DFT results

According to DFT-PBEsol, tetragonal IrAl2Nb (#123) has a density of states within about 0.2 eV of the Fermi level of 0.565 states/eV per atom, a mean Fermi velocity of 4.765 10⁵ m/s, a shear modulus (Hill average) of 75.13 GPa, a Young's modulus (Hill average) of 199.4 GPa, an elastic constant C11 of 291.2 GPa and an elastic constant C12 of 161.8 GPa.
According to DFT-PBEsol, cubic Pt2Li (#227) has a density of states within about 0.2 eV of the Fermi level of 0.367 states/eV per atom, a Drude plasma energy (mean over directions) of 5.588 eV and a resistivity times mean free path, ρλ (mean over directions) of 12.52 10⁻¹⁶ Ω m².
At the AM05 level, TiTaNb2 (P4mm) (on the lattice of TiTaMo2) shows a density of states within about 0.2 eV of the Fermi level of 1.503 states/eV per atom and a mean Fermi velocity of 4.138 10⁵ m/s.
At the DFT (LDA) level, hexagonal CdSe (#194) shows a density of states within about 0.2 eV of the Fermi level of 0.102 states/eV per atom.
At the DFT-PBE level, 4H-Ag (#194) (under biaxial strain of -4.5% in the (0001) plane) shows a density of states within about 0.2 eV of the Fermi level of 0.269 states/eV per atom, a mean Fermi velocity of 14.04 10⁵ m/s and a mean in-plane stress, positive in tension of -11.64 GPa.
According to WC, TiWHfC (P-6m2) has a density of states within about 0.2 eV of the Fermi level of 0.886 states/eV per atom.
At the DFT-PBEsol level, B20 AlPt (external pressure of 6 GPa) shows a density of states within about 0.2 eV of the Fermi level of 0.156 states/eV per atom.
According to DFT-PBEsol, cubic AgLi (#221) (in the MgAg lattice) has a density of states within about 0.2 eV of the Fermi level of 0.296 states/eV per atom, a Drude plasma energy (mean over directions) of 6.913 eV and a resistivity times mean free path, ρλ (mean over directions) of 11.20 10⁻¹⁶ Ω m².